Simulation summary

* Y2RuO6 [Pbca]: DFT (r2SCAN) calculated lowest direct bandgap 0.53 eV
* Ba3RuO5 [Cmmm]: DFT (r2SCAN) (remark: the magnetic order is undecided) magnetic moment 0.10 μB per atom